{"formula": "clean ruthenium (0001) surface", "case": "reaction HfCl4 → HfCl3* + Cl* at a full inhibitor layer of aniline (bound by aniline → C6H6N* + ½ H2; 1.9 per nm²), less one molecule per cell,, lateral cell area 1.57 nm², under 10 Pa of gas", "xc": "transition-state theory on rev-vdW-DF2//r2SCAN+rVV10", "remark": "not checked against measurements; the product can fall back, so it assumes a further step that takes 1 s; with estimated vibrations", "log10 of the net rate per site in s⁻¹ at 150 °C, for this reaction in the absence of competing ones": -5.2, "log10 of the net rate per site in s⁻¹ at 250 °C, for this reaction in the absence of competing ones": -4.1, "log10 of the net rate per site in s⁻¹ at 350 °C, for this reaction in the absence of competing ones": -3.4}
{"formula": "decomposition of adsorbed MoO2(CH3)I to adsorbed MoO2I and adsorbed CH3 on the Mo(321) surface", "xc": "harmonic transition-state theory on optB88-vdW//rev-vdW-DF2", "remark": "the same calculation in rev-vdW-DF2 missed its lab check on barriers; only an estimate, as no saddle converged", "log10 of the rate constant of the forward reaction in s⁻¹ at 200 °C": 7.1, "log10 of the rate constant of the forward reaction in s⁻¹ at 300 °C": 8.3, "log10 of the rate constant of the forward reaction in s⁻¹ at 400 °C": 9.1, "log10 of the reverse reaction rate per site in s⁻¹ at unit coverages and 300 °C": 5.4}
{"formula": "disilicon dinitride oxide", "sg": "No. 36", "case": "chlorine interstitial (Cl_i)", "xc": "r2SCAN", "Q_Bader(Cl), q = +1 [e]": 0.04, "Q_Bader(Cl), q = 0 [e]": -0.28, "Q_Bader(Cl), q = -1 [e]": -0.79}
{"formula": "amorphous In-Ga-Zn-O (In:Ga:Zn = 4:1:1)", "case": "O atom (bonded to 3 In and 1 Zn; 3.77 Å from the defect) at an O vacancy (charge 0; the missing O was bonded to 2 In, 1 Ga and 1 Zn; nearest metals Ga at 1.3 Å, In at 2.0 Å, In at 2.4 Å, Zn at 2.5 Å and In at 3.5 Å)", "xc": "r2SCAN", "remark": "not checked against measurements; a learned potential made the glass; with the core hole its sign may differ", "initial-state O 1s core-level binding energy shift relative to the O average in the defect-free film [eV]": 0.17, "initial-state ΔBE(O 1s) vs. the same atom without the defect [eV]": 0.29}